First-principles data

RPBE gives Cl at the coincidence interface of Cu(111) with W(110) (one solute atom per 1.11 nm², matched at 10:8 surface cells, rotated by 5.3°, W strained by -0.3% and -2.3%) (remark: the same calculation in r2SCAN missed its lab check; an idealized interface, with no sites tried inside the W; the conductor would break within itself first) a ΔW_sep per solute atom (Rice-Wang), solute on the W fracture surface, negative for embrittlement of -3.89 eV.

RPBE predicts that interstitial F at the coincidence interface of Si-terminated CoSi2(111) with Ru(0001) (one solute atom per 0.86 nm², matched at 7:13 surface cells, rotated by 5.2°, Ru strained by 2% and 2%) (remark: the same calculation in r2SCAN missed its lab check; an idealized interface, with no sites tried inside the Ru; the conductor would break within itself first) has a ΔW_sep per solute atom (Rice-Wang), solute on the Ru fracture surface, negative for embrittlement of -1.99 eV.

r2SCAN predicts that the Sb_Si substitutional defect at the (103) symmetric [010]-tilt grain boundary in C11b MoSi2 (1 solute atom per 0.99 nm²) (remark: not checked against measurements) has a Δ(2γ_int) per solute atom in the Rice-Wang model, solute at its most stable site on either fracture surface (negative = embrittling) of -2.40 eV, a change in work of separation per unit area (solute at its most stable site on either fracture surface) of -0.39 J m⁻² and a solute segregation energy to the free surface of MoSi2, substitutional bulk reference, most favourable site on either fracture surface (negative favours segregation) of -2.45 eV.

r2SCAN predicts that Ga at the Σ5 (001) twist grain boundary in bcc Mo (one solute atom per 0.99 nm²) (remark: only its sign was checked against measurements) has a Δ(2γ_int) per solute atom in the Rice-Wang model, solute at its most stable site on either fracture surface (negative = embrittling) of -1.04 eV and a change in work of separation per unit area (solute at its most stable site on either fracture surface) of -0.17 J m⁻².

PBEsol gives Sn at the coherent interface of Ir(111) with Ru(0001) (one solute atom per 0.77 nm², matched at 1:1 surface cells, rotated by 0°, Ru strained by 0.5% and 0.5%) (remark: the same calculation in r2SCAN missed its lab check; an idealized interface, with no sites tried inside the Ru; the conductor would break within itself first) a ΔW_sep per solute atom (Rice-Wang), solute on the Ir fracture surface, negative for embrittlement of -2.10 eV.

r2SCAN gives Mg at the Σ7 (321)[-111] symmetric tilt grain boundary in fcc Ir (one solute atom per 0.83 nm²) (remark: only its sign was checked against measurements) a Rice-Wang change in work of separation per solute atom, solute left in its as-cleaved position (negative if embrittling) of -0.21 eV and a segregation-induced change in ideal work of fracture per unit area, solute staying at its as-cleaved site of -0.04 J m⁻².

r2SCAN predicts that In at the Σ11 (332)[1-10] symmetric tilt grain boundary of fcc Cu (1 solute atom per 1.20 nm²) (remark: only its sign was checked against measurements) has a Δ(2γ_int) per solute atom in the Rice-Wang model, solute at its most stable site on either fracture surface (negative = embrittling) of -0.65 eV and a change in work of separation per unit area (solute at its most stable site on either fracture surface) of -0.09 J m⁻².

r2SCAN gives Mo at the Σ9 (221)[1-10] symmetric tilt grain boundary in fcc Rh (one solute atom per 0.87 nm²) (remark: only its sign was checked against measurements; the host has moments that may be an artifact) a Δ(2γ_int) per solute atom in the Rice-Wang model, solute at its most stable site on either fracture surface (negative = embrittling) of -0.19 eV and a change in work of separation per unit area (solute at its most stable site on either fracture surface) of -0.04 J m⁻².

PBEsol predicts that Al on a Si site at the Si-terminated NiSi2(111)/N-terminated TiN(111) coincidence interface (0.88 nm² of interface per solute atom, surface cell ratio 7:12, relative rotation 10.9°, residual TiN strain -2.8% / -2.8%) (remark: the same calculation in r2SCAN missed its lab check; an idealized interface, with no sites tried inside the TiN; the conductor would break within itself first; the fracture surfaces are metastable) has a Rice-Wang change in work of separation per solute atom, solute on the TiN fracture surface (negative if embrittling) of -0.46 eV.

RPBE predicts that F at the Σ19 (116) symmetric tilt grain boundary about [1-10] in bcc W (1 solute atom per 0.62 nm²) (remark: only its sign in r2SCAN was checked against measurements) has a Δ(2γ_int) per solute atom in the Rice-Wang model, solute at its most stable site on either fracture surface (negative = embrittling) of -3.55 eV.

r2SCAN predicts that hafnium segregated at the Mo(110)∥Ru(0001) coincidence interface (interfacial solute density of one atom per 1.05 nm², 15:16 surface cells in coincidence at 24.7°, ruthenium layer strained by 3% and 0.9%) (remark: this method missed its lab check; an idealized interface, with no sites tried inside the Ru) has a ΔW_sep per solute atom (Rice-Wang), solute on the Ru fracture surface, negative for embrittlement of 0.12 eV and a change in work of separation per unit area (solute on the Ru fracture surface) of 0.02 J m⁻².